Computed values

We ran PBE on Sc2AlN3 (C2/m) (-4.5% uniaxial strain along [100]) (remark: doubtful: the gap is so narrow that the bands may be inverted) and found that its effective mass of electrons is 0.26 m0.
We ran PBEsol on AgAlSSe (Cc) and found that its effective mass of electrons is 0.16 m0.
We ran rev-vdW-DF2 on SnF4 (I4/mmm) and found that its effective mass of electrons is 0.58 m0.
When BeZnSeTe (P3m1) (+3% biaxial strain in the (0001) plane) is calculated with RPBE, the effective mass of electrons is 0.21 m0.
When ordered Cd0.5Zn0.5Ga2O4 (F-43m) (-3.6% biaxial strain in the (110) plane) is calculated with LDA, the effective mass of electrons is 0.23 m0.
We ran PBEsol on ordered Ga0.25Al0.75As0.75Sb0.25 (Ima2) and found that its effective mass of electrons is 0.14 m0.
We ran GFN1-xTB (tight binding) on ZrTi3O8 (P2) (-1.6% uniaxial strain along [001]) (remark: doubtful) and found that its effective mass of electrons is 4.90 m0.
When LiI (P63mc) (-0.75% biaxial strain in the (0001) plane) is calculated with PBE, the effective mass of electrons is 0.34 m0.